| crystal | symmetry | case | method | result |
|---|---|---|---|---|
| VTl2F4 | I4/mmm | - | r²SCAN | electronic density of states near the Fermi level (within about 0.4 eV) 0.380 states/eV per atom; spin polarisation of the electronic states near the Fermi level 69.56 %; maximum spin magnetic moment on a single atom 2.536 μB |
| Ta₈Ag | I4/mmm | Cd dopant on an Ag site, 1 out of 5 | HISS | electronic density of states near the Fermi level (within about 0.4 eV) 0.657 states/eV per atom |